Relaxed structures from a DFT study of Mo on Si's site at the Si core of the Frank partial of vacancy type in SiC (P63mc)

They can include metastable forms and reference structures, such as a clean host or a free molecule. Learned potentials proposed many of the starting structures, and made any amorphous part.

The defect in the dipole's cell (C360MoSi359, net moment 2 μB), relaxed in r2SCAN:
720
Lattice="15.9459 -19.0004 0.0069 16.0182 19.0004 0.1043 0 0 12.3107" pbc="T T T"
C 14.187 -6.488 0.05
C 19.435 -6.553 0.052
Si 15.972 -5.931 0.067
C 16.027 -4.06 0.105
C 21.249 -4.005 0.094
C 10.708 -3.705 0.068
Si 17.791 -3.44 0.11
Si 12.547 -3.334 0.104
C 8.989 2.867 0.121
Si 21.25 3.989 0.147
C 10.688 5.61 0.119
Si 7.117 5.752 0.069
C 16.013 5.93 0.124
C 21.277 5.85 0.107
Si 12.461 6.374 0.121
Si 17.773 6.571 0.116
C 7.125 7.667 0.067
C 12.473 8.251 0.098
C 17.771 8.463 0.091
Si 10.667 8.681 0.086
Si 15.995 9.078 0.091
C 10.68 10.556 0.065
C 17.873 -1.567 0.151
C 12.691 -1.509 0.188
Si 10.981 -0.868 0.237
Si 16.133 -0.936 0.162
Si 21.362 -0.921 0.152
C 16.127 0.929 0.195
Si 19.542 1.548 0.223
Si 14.391 1.55 0.209
C 14.296 3.41 0.164
C 19.494 3.419 0.157
Si 10.734 3.749 0.156
Si 16.034 4.056 0.154
C 11.044 0.92 0.295
C 21.279 0.91 0.305
Si 9.223 1.026 0.399
Si 6.356 0.233 1.223
C 4.493 -0.355 1.344
C 25.258 0.456 1.345
C 7.998 -3.314 1.406
C 2.631 -2.9 1.443
Si 4.458 -2.304 1.417
Si 0.79 0.324 1.423
C 16.782 -16.753 1.468
C 18.615 -14.202 1.519
C 13.232 -14.038 1.499
Si 15.03 -13.489 1.512
Si 20.403 -13.52 1.548
C 15.039 -11.571 1.542
C 9.73 -11.098 1.518
Si 13.283 -10.822 1.536
C 7.945 -8.385 1.501
Si 11.51 -8.146 1.538
C 6.166 -5.672 1.476
Si 7.97 -5.221 1.462
Si 24.232 -1.116 1.539
C 30.895 -0.305 1.535
Si 27.187 0.529 1.477
C 6.349 2.288 1.479
Si 2.664 2.877 1.468
C 20.397 -11.592 1.574
Si 18.602 -10.999 1.562
C 18.589 -9.099 1.581
C 13.261 -8.93 1.555
C 23.911 -8.671 1.601
Si 16.82 -8.458 1.577
Si 22.048 -8.339 1.596
C 16.829 -6.57 1.604
C 21.892 -6.515 1.612
C 11.515 -6.264 1.556
Si 18.593 -5.942 1.615
Mo 23.841 -5.943 1.599
Si 13.334 -5.831 1.592
C 18.643 -4.069 1.643
C 13.395 -3.982 1.639
C 23.882 -3.904 1.597
Si 20.395 -3.411 1.642
Si 9.816 -3.008 1.61
Si 25.52 -2.979 1.592
C 29.116 -2.93 1.565
C 27.365 2.52 1.561
Si 29.187 3.026 1.574
Si 8.038 3.31 1.633
Si 23.878 3.798 1.577
C 8.028 5.223 1.618
C 23.933 5.646 1.588
Si 25.754 6.003 1.601
Si 9.771 6.106 1.647
Si 20.417 6.508 1.643
C 9.788 7.998 1.629
Si 7.976 8.405 1.606
C 15.127 8.423 1.635
C 20.42 8.391 1.621
Si 23.994 8.725 1.608
Si 13.334 8.942 1.632
Si 18.658 9.078 1.625
C 13.325 10.843 1.608
C 18.645 10.976 1.606
Si 11.516 11.301 1.602
Si 22.203 11.417 1.602
Si 16.863 11.634 1.604
C 11.501 13.22 1.589
C 16.847 13.556 1.582
Si 13.227 14.091 1.58
Si 18.643 14.175 1.575
Si 14.977 16.756 1.553
Si 15.18 -3.418 1.65
C 15.277 -1.554 1.699
C 20.491 -1.55 1.684
Si 13.55 -0.914 1.725
Si 18.733 -0.94 1.694
Si 16.961 1.561 1.733
C 11.681 3.323 1.706
C 16.898 3.437 1.697
C 22.093 3.357 1.69
Si 13.413 3.989 1.698
Si 18.644 4.054 1.691
C 13.375 5.84 1.664
C 18.643 5.93 1.659
Si 15.128 6.536 1.659
C 9.95 -1.177 1.804
C 13.569 0.927 1.758
C 18.698 0.925 1.752
Si 11.829 1.508 1.809
Si 22.169 1.51 1.882
C 8.765 -0.066 2.047
C 7.282 -0.556 2.611
Si 24.479 1.271 2.83
Si 7.181 -2.507 2.9
Si 3.567 0.306 2.916
C 14.041 -16.691 3.003
Si 15.873 -16.098 3.012
C 15.912 -14.173 3.046
Si 12.381 -13.298 3.043
Si 8.846 -7.847 3.04
C 8.831 -5.947 3.018
Si 5.314 -4.946 3.007
C 5.347 -3.001 2.966
C 1.72 -0.323 2.952
C 28.064 -0.268 3.04
C 3.587 2.238 2.998
Si 5.405 2.909 3.026
Si 17.71 -13.558 3.062
C 17.713 -11.639 3.094
C 12.382 -11.384 3.07
Si 15.938 -10.971 3.087
Si 21.254 -10.896 3.129
Si 10.636 -10.568 3.06
C 15.929 -9.075 3.11
C 21.232 -9.018 3.146
C 10.598 -8.676 3.07
Si 14.172 -8.366 3.101
Si 19.455 -8.44 3.135
C 14.187 -6.488 3.129
Si 15.972 -5.931 3.148
Si 10.658 -5.569 3.095
C 10.708 -3.705 3.145
Si 23.001 -3.344 3.131
C 26.508 -3.328 3.135
Si 28.169 -2.327 3.103
C 23.157 -1.434 3.109
Si 29.962 0.357 3.071
C 24.698 3.091 3.094
Si 26.543 3.324 3.11
C 5.382 4.873 3.08
C 26.601 5.247 3.135
Si 7.117 5.752 3.143
Si 23.075 6.329 3.139
C 7.125 7.666 3.141
C 23.078 8.205 3.145
C 10.68 10.556 3.143
C 21.306 10.848 3.143
C 15.98 10.982 3.147
Si 14.181 11.553 3.143
Si 19.541 11.587 3.141
C 14.156 13.496 3.123
C 19.531 13.508 3.119
Si 15.936 14.189 3.117
C 15.908 16.119 3.095
Si 17.731 16.752 3.083
Si 24.823 -8.036 3.184
C 19.434 -6.554 3.17
Si 21.178 -5.868 3.176
Si 26.562 -5.25 3.159
C 16.027 -4.06 3.183
C 21.249 -4.006 3.174
Si 17.791 -3.44 3.189
Si 12.547 -3.335 3.182
C 17.873 -1.567 3.228
Si 16.133 -0.936 3.239
Si 21.362 -0.922 3.228
C 8.989 2.867 3.197
C 14.296 3.41 3.242
C 19.494 3.419 3.235
Si 10.734 3.749 3.231
Si 21.25 3.989 3.225
Si 16.034 4.056 3.232
C 10.688 5.61 3.192
C 16.013 5.93 3.202
C 21.277 5.85 3.184
Si 12.461 6.374 3.197
Si 17.773 6.571 3.194
C 12.473 8.251 3.174
C 17.771 8.463 3.169
Si 10.667 8.681 3.166
Si 21.323 8.957 3.156
Si 15.995 9.078 3.169
C 24.904 -6.181 3.295
C 12.691 -1.509 3.265
Si 10.981 -0.868 3.314
C 16.127 0.929 3.272
Si 19.542 1.548 3.301
Si 14.391 1.55 3.286
C 11.044 0.92 3.373
C 21.279 0.91 3.382
Si 9.223 1.026 3.476
Si 6.356 0.232 4.3
C 4.493 -0.356 4.421
C 25.258 0.458 4.422
C 16.782 -16.753 4.545
Si 7.97 -5.221 4.539
C 7.998 -3.314 4.483
C 2.631 -2.9 4.52
Si 4.459 -2.304 4.494
Si 0.79 0.324 4.501
Si 2.663 2.877 4.546
C 18.615 -14.203 4.597
C 13.231 -14.038 4.577
Si 15.029 -13.489 4.59
Si 20.403 -13.522 4.627
C 15.038 -11.571 4.62
C 9.73 -11.098 4.595
Si 18.601 -11.001 4.642
Si 13.283 -10.822 4.613
C 13.261 -8.93 4.633
C 7.945 -8.385 4.578
Si 11.51 -8.146 4.616
C 11.515 -6.263 4.634
C 6.166 -5.672 4.553
C 29.12 -2.931 4.646
Si 24.226 -1.107 4.615
C 30.895 -0.305 4.613
Si 27.186 0.53 4.555
C 6.349 2.287 4.557
C 27.365 2.52 4.639
Si 14.978 16.757 4.632
C 20.395 -11.597 4.657
C 18.586 -9.102 4.665
C 23.922 -8.751 4.689
Si 16.819 -8.459 4.658
Si 22.114 -8.31 4.675
C 16.824 -6.57 4.689
C 22.113 -6.44 4.688
Si 18.583 -5.938 4.704
Si 13.333 -5.831 4.67
Si 23.866 -5.699 4.726
C 18.64 -4.065 4.723
C 13.395 -3.982 4.716
C 23.841 -3.885 4.687
Si 15.179 -3.417 4.728
Si 20.393 -3.405 4.721
Si 9.816 -3.008 4.687
Si 25.499 -2.975 4.673
Si 29.187 3.026 4.651
Si 8.038 3.31 4.709
Si 23.878 3.799 4.654
C 8.028 5.223 4.695
C 23.933 5.646 4.665
C 13.374 5.841 4.742
C 18.643 5.931 4.736
Si 25.754 6.004 4.678
Si 9.778 6.099 4.725
Si 15.128 6.536 4.737
Si 20.417 6.508 4.721
C 9.798 7.983 4.706
Si 7.981 8.373 4.688
C 15.127 8.422 4.713
C 20.42 8.391 4.699
Si 23.994 8.725 4.686
Si 13.334 8.941 4.709
Si 18.658 9.078 4.703
C 13.328 10.84 4.687
C 18.645 10.976 4.684
Si 11.522 11.303 4.682
Si 22.203 11.417 4.679
Si 16.863 11.634 4.681
C 11.532 13.219 4.683
C 16.848 13.556 4.66
Si 13.239 14.091 4.666
Si 18.643 14.175 4.653
C 15.277 -1.553 4.776
C 20.49 -1.545 4.762
Si 13.55 -0.914 4.802
Si 18.731 -0.938 4.772
C 13.569 0.928 4.835
C 18.697 0.927 4.83
Si 16.96 1.562 4.81
C 11.68 3.324 4.783
C 16.897 3.438 4.774
C 22.093 3.358 4.768
Si 13.412 3.99 4.775
Si 18.643 4.055 4.769
C 9.95 -1.177 4.882
Si 11.829 1.509 4.886
Si 22.168 1.512 4.96
C 8.765 -0.066 5.124
C 7.282 -0.556 5.689
Si 24.478 1.274 5.909
C 5.347 -3.001 6.044
Si 7.181 -2.507 5.977
C 1.72 -0.324 6.03
Si 3.567 0.306 5.994
C 14.04 -16.692 6.081
Si 15.872 -16.099 6.09
C 15.911 -14.174 6.124
Si 17.71 -13.558 6.14
Si 12.38 -13.298 6.121
C 12.381 -11.384 6.148
Si 10.636 -10.568 6.137
C 10.597 -8.676 6.148
Si 8.845 -7.847 6.117
C 8.83 -5.947 6.096
Si 5.315 -4.946 6.084
C 28.061 -0.27 6.117
Si 29.961 0.356 6.149
C 3.586 2.237 6.076
Si 5.404 2.908 6.104
C 17.712 -11.64 6.172
Si 15.937 -10.971 6.165
Si 21.26 -10.888 6.201
C 15.927 -9.076 6.188
C 21.247 -8.999 6.209
Si 14.171 -8.366 6.18
Si 19.466 -8.437 6.206
Si 24.799 -8.038 6.227
C 14.185 -6.488 6.208
C 19.472 -6.549 6.229
C 24.805 -6.168 6.243
Si 15.968 -5.93 6.228
Si 21.227 -5.867 6.233
Si 10.657 -5.569 6.173
Si 26.532 -5.266 6.216
C 10.707 -3.705 6.223
Si 22.984 -3.308 6.217
C 26.496 -3.336 6.207
Si 28.163 -2.333 6.178
C 23.152 -1.415 6.189
C 24.698 3.092 6.171
Si 26.543 3.325 6.188
C 5.383 4.869 6.158
C 26.601 5.247 6.212
Si 7.116 5.746 6.223
Si 23.075 6.33 6.216
C 7.124 7.652 6.221
C 23.078 8.205 6.223
C 17.772 8.463 6.247
Si 10.662 8.684 6.242
Si 21.323 8.957 6.233
Si 15.996 9.078 6.247
C 10.666 10.567 6.22
C 21.306 10.848 6.221
C 15.981 10.981 6.225
Si 14.183 11.553 6.221
Si 19.542 11.587 6.218
C 14.165 13.495 6.204
C 19.533 13.508 6.196
Si 15.94 14.189 6.197
C 15.91 16.118 6.173
Si 17.732 16.752 6.161
C 16.025 -4.059 6.262
C 21.248 -4 6.251
Si 17.789 -3.437 6.267
Si 12.547 -3.334 6.259
C 17.872 -1.564 6.307
C 12.691 -1.509 6.343
Si 16.132 -0.934 6.317
Si 21.356 -0.912 6.307
C 16.126 0.93 6.35
C 8.989 2.867 6.275
C 14.295 3.41 6.319
C 19.493 3.422 6.312
Si 10.735 3.747 6.31
Si 21.25 3.989 6.302
Si 16.034 4.056 6.309
C 10.69 5.606 6.272
C 16.012 5.93 6.28
C 21.277 5.851 6.262
Si 12.459 6.376 6.275
Si 17.773 6.571 6.271
C 12.47 8.255 6.253
Si 10.981 -0.868 6.392
Si 14.39 1.551 6.364
Si 19.539 1.551 6.378
C 11.044 0.921 6.45
C 21.275 0.917 6.46
Si 9.223 1.026 6.554
Si 6.356 0.232 7.378
C 4.494 -0.356 7.499
C 25.259 0.461 7.5
C 16.782 -16.753 7.623
C 6.166 -5.672 7.631
Si 7.97 -5.221 7.617
C 7.998 -3.314 7.561
C 2.632 -2.9 7.598
Si 4.459 -2.304 7.572
Si 0.79 0.324 7.578
Si 27.186 0.531 7.633
C 6.35 2.285 7.634
Si 2.664 2.877 7.623
C 18.616 -14.202 7.674
C 13.231 -14.038 7.655
Si 15.029 -13.49 7.667
Si 20.404 -13.52 7.703
C 15.037 -11.572 7.698
C 20.397 -11.59 7.73
C 9.73 -11.098 7.673
Si 18.603 -10.999 7.717
Si 13.282 -10.823 7.691
C 18.591 -9.099 7.737
C 13.259 -8.931 7.71
Si 16.822 -8.458 7.732
C 7.945 -8.385 7.656
Si 11.509 -8.146 7.694
C 11.513 -6.263 7.712
Si 13.33 -5.83 7.747
Si 25.496 -2.974 7.747
C 29.115 -2.933 7.72
Si 24.227 -1.101 7.694
C 30.894 -0.306 7.691
C 27.365 2.521 7.717
Si 29.186 3.026 7.729
Si 23.878 3.8 7.732
C 23.933 5.646 7.743
C 11.508 13.216 7.744
C 16.853 13.556 7.737
Si 13.229 14.089 7.735
Si 18.646 14.175 7.731
Si 14.977 16.755 7.708
C 23.922 -8.749 7.756
Si 22.115 -8.307 7.752
C 16.835 -6.569 7.76
C 22.113 -6.438 7.766
Si 18.601 -5.938 7.77
Si 23.861 -5.703 7.756
C 18.641 -4.064 7.798
C 13.394 -3.981 7.794
C 23.838 -3.883 7.753
Si 15.178 -3.416 7.806
Si 20.391 -3.405 7.798
Si 9.816 -3.008 7.765
C 20.489 -1.544 7.839
Si 18.73 -0.937 7.85
Si 8.039 3.309 7.788
C 22.093 3.359 7.846
Si 18.643 4.055 7.847
C 8.029 5.219 7.774
C 13.373 5.842 7.819
C 18.643 5.931 7.814
Si 25.754 6.004 7.756
Si 9.778 6.099 7.803
Si 15.128 6.536 7.814
Si 20.417 6.508 7.799
C 9.797 7.983 7.784
Si 7.981 8.373 7.761
C 15.126 8.423 7.79
C 20.42 8.391 7.777
Si 23.995 8.725 7.763
Si 13.332 8.942 7.787
Si 18.659 9.077 7.781
C 13.325 10.842 7.763
C 18.647 10.976 7.761
Si 11.516 11.301 7.757
Si 22.203 11.417 7.757
Si 16.865 11.634 7.759
C 15.276 -1.552 7.854
Si 13.55 -0.914 7.88
C 13.569 0.928 7.913
C 18.696 0.928 7.907
Si 16.959 1.562 7.888
C 11.68 3.323 7.861
C 16.897 3.439 7.852
Si 13.412 3.991 7.853
C 9.95 -1.177 7.96
Si 11.829 1.508 7.964
Si 22.167 1.514 8.037
C 8.765 -0.066 8.202
C 7.283 -0.557 8.767
Si 24.479 1.274 8.987
C 5.347 -3.001 9.122
Si 7.181 -2.507 9.055
C 1.72 -0.324 9.107
Si 3.567 0.306 9.071
C 14.04 -16.692 9.158
Si 15.872 -16.099 9.168
C 15.911 -14.174 9.201
Si 17.71 -13.558 9.216
Si 12.381 -13.298 9.199
C 17.712 -11.64 9.247
C 12.381 -11.384 9.226
Si 15.937 -10.971 9.241
Si 10.636 -10.568 9.215
C 10.597 -8.676 9.226
Si 8.845 -7.847 9.195
C 8.83 -5.947 9.174
Si 5.315 -4.946 9.162
C 28.061 -0.27 9.194
Si 29.962 0.356 9.227
C 3.587 2.237 9.154
Si 5.404 2.908 9.181
C 24.698 3.092 9.25
C 5.382 4.87 9.234
C 15.91 16.118 9.249
Si 17.732 16.752 9.238
Si 21.26 -10.887 9.276
C 15.927 -9.076 9.262
C 21.247 -8.998 9.284
Si 14.171 -8.366 9.255
Si 19.466 -8.437 9.281
Si 24.799 -8.037 9.288
C 14.185 -6.488 9.281
C 19.472 -6.549 9.304
C 24.805 -6.168 9.266
Si 15.969 -5.929 9.298
Si 21.227 -5.867 9.306
Si 10.657 -5.569 9.251
Si 26.532 -5.265 9.285
C 16.025 -4.059 9.338
C 21.248 -4 9.327
C 10.707 -3.705 9.301
Si 17.789 -3.436 9.343
Si 12.546 -3.334 9.337
Si 22.985 -3.308 9.288
C 26.496 -3.336 9.28
Si 28.163 -2.333 9.253
C 23.153 -1.414 9.264
Si 26.543 3.325 9.266
C 26.601 5.247 9.29
Si 7.116 5.746 9.299
C 21.277 5.851 9.34
Si 23.075 6.33 9.294
Si 17.773 6.571 9.349
C 7.124 7.653 9.297
C 23.078 8.205 9.301
C 12.47 8.255 9.33
C 17.772 8.463 9.324
Si 10.662 8.684 9.32
Si 21.323 8.957 9.311
Si 15.996 9.078 9.324
C 10.665 10.567 9.299
C 21.306 10.848 9.299
C 15.981 10.981 9.301
Si 14.183 11.553 9.297
Si 19.542 11.587 9.296
C 14.165 13.495 9.273
C 19.533 13.508 9.275
Si 15.94 14.189 9.27
C 17.872 -1.564 9.384
C 12.691 -1.509 9.421
Si 16.132 -0.934 9.395
Si 21.356 -0.912 9.384
C 16.126 0.93 9.428
Si 14.39 1.551 9.442
C 8.989 2.867 9.354
C 14.295 3.41 9.397
C 19.493 3.422 9.39
Si 10.735 3.747 9.388
Si 21.25 3.989 9.38
Si 16.034 4.056 9.387
C 10.69 5.606 9.35
C 16.012 5.93 9.357
Si 12.459 6.376 9.353
Si 10.981 -0.868 9.47
C 11.044 0.921 9.529
C 21.275 0.917 9.537
Si 19.539 1.551 9.456
Si 9.223 1.026 9.632
Si 6.356 0.232 10.456
C 7.998 -3.314 10.639
Si 4.459 -2.304 10.65
C 4.493 -0.356 10.577
C 25.259 0.458 10.578
C 16.782 -16.753 10.7
C 13.231 -14.038 10.732
Si 15.029 -13.489 10.745
C 7.945 -8.385 10.734
C 6.166 -5.672 10.709
Si 7.97 -5.221 10.695
C 2.631 -2.9 10.676
Si 0.79 0.324 10.656
Si 27.187 0.53 10.71
C 6.349 2.287 10.712
Si 2.663 2.877 10.701
C 18.615 -14.202 10.752
Si 20.403 -13.522 10.778
C 15.038 -11.571 10.775
C 20.395 -11.596 10.802
C 9.73 -11.098 10.751
Si 18.601 -11.001 10.792
Si 13.283 -10.822 10.769
C 18.586 -9.102 10.808
C 13.261 -8.93 10.787
C 23.922 -8.751 10.823
Si 16.819 -8.459 10.807
Si 22.114 -8.309 10.828
Si 11.51 -8.146 10.771
C 16.824 -6.569 10.83
C 22.114 -6.439 10.845
C 11.515 -6.263 10.789
Si 18.584 -5.937 10.835
Si 13.333 -5.831 10.824
Si 23.868 -5.699 10.785
C 23.842 -3.884 10.819
Si 9.816 -3.008 10.843
Si 25.5 -2.975 10.821
C 29.12 -2.931 10.795
Si 24.226 -1.106 10.773
C 30.895 -0.305 10.768
C 27.365 2.52 10.794
Si 29.187 3.026 10.807
Si 23.878 3.799 10.81
C 23.933 5.646 10.821
Si 25.754 6.004 10.834
Si 7.981 8.373 10.835
Si 23.994 8.725 10.841
C 13.328 10.84 10.839
C 18.645 10.976 10.839
Si 11.522 11.303 10.832
Si 22.203 11.417 10.835
Si 16.863 11.634 10.836
C 11.533 13.219 10.804
C 16.848 13.556 10.815
Si 13.239 14.091 10.804
Si 18.643 14.175 10.808
Si 14.978 16.757 10.784
C 18.641 -4.064 10.873
C 13.395 -3.982 10.872
Si 15.179 -3.417 10.883
Si 20.393 -3.404 10.875
C 15.277 -1.553 10.932
C 20.49 -1.545 10.917
Si 18.731 -0.938 10.928
Si 8.038 3.31 10.866
C 11.68 3.324 10.94
C 16.897 3.438 10.93
C 22.093 3.358 10.924
Si 13.412 3.99 10.931
Si 18.643 4.055 10.925
C 8.028 5.223 10.853
C 13.374 5.841 10.896
C 18.643 5.931 10.892
Si 9.778 6.1 10.88
Si 15.128 6.536 10.892
Si 20.417 6.508 10.877
C 9.798 7.983 10.862
C 15.127 8.422 10.868
C 20.42 8.391 10.854
Si 13.334 8.941 10.864
Si 18.658 9.078 10.858
C 9.95 -1.177 11.038
Si 13.55 -0.914 10.958
C 13.569 0.928 10.991
C 18.697 0.927 10.985
Si 11.829 1.509 11.042
Si 16.96 1.561 10.966
Si 22.168 1.511 11.115
C 8.765 -0.066 11.28
C 7.282 -0.556 11.844
Si 7.181 -2.507 12.133
Si 3.567 0.306 12.149
Si 24.48 1.272 12.065
C 14.041 -16.691 12.236
Si 15.873 -16.098 12.245
C 24.907 -6.181 12.213
Si 5.314 -4.946 12.24
C 5.347 -3.001 12.2
C 1.72 -0.323 12.185
C 3.587 2.238 12.231
C 15.912 -14.173 12.279
Si 17.711 -13.558 12.294
Si 12.381 -13.298 12.276
C 17.713 -11.639 12.326
C 12.382 -11.384 12.303
Si 15.938 -10.97 12.319
Si 21.254 -10.896 12.348
Si 10.636 -10.568 12.293
C 15.929 -9.075 12.341
C 21.232 -9.017 12.347
C 10.598 -8.676 12.304
Si 14.172 -8.366 12.333
Si 24.824 -8.034 12.33
Si 8.846 -7.847 12.273
C 8.831 -5.947 12.252
Si 10.658 -5.569 12.328
Si 26.563 -5.25 12.341
Si 28.169 -2.327 12.329
C 23.158 -1.433 12.344
C 28.064 -0.268 12.271
Si 29.963 0.357 12.304
Si 5.405 2.909 12.259
C 24.698 3.091 12.327
Si 26.543 3.324 12.344
C 5.383 4.874 12.312
C 15.908 16.119 12.327
Si 17.731 16.752 12.316
Si 19.455 -8.44 12.352
Si 21.179 -5.868 12.364
Si 23.001 -3.343 12.373
C 26.508 -3.328 12.353
C 26.601 5.247 12.368
Si 23.075 6.329 12.372
C 23.078 8.205 12.378
Si 21.323 8.957 12.389
C 21.306 10.848 12.376
C 15.98 10.982 12.38
Si 14.181 11.553 12.375
Si 19.541 11.587 12.374
C 14.156 13.496 12.354
C 19.531 13.508 12.352
Si 15.936 14.189 12.35
